r2SCAN meta-GGA predicts that Cu2In2SeS3 (space group C2) has a r2SCAN-BTE phonon thermal conductivity at 300 K, maximised over all directions of 7.61 W/(m K).
DD-r2SCANH with spin-orbit coupling gives NbOF3 (space group Cc) a calculated energy gap of 7.80 eV.